DFT results

Q: What does r²SCAN give for CrBa3N3 [P6_3/m] (face: (0 0 1))?
A: The (001) surface energy (lowest-energy termination) is 0.51 J/m^2 and the work function of the most stable (001) termination is 2.36 eV.